DFT results

(11-20) hexagonal AuScSi surface in P-6m2, 6.3 Å film by r2SCAN → mean density of states in a window of roughly ±0.2 eV centred on EF 0.455 states/eV per atom